Calculated properties

crystal; space group; functional; calculated bandgap energy [eV]
ZrKCsF6; F-43m, no. 216; DD-r2SCANH with spin-orbit coupling; 13.30
KB5C; Pm, no. 6; r2SCAN; 1.27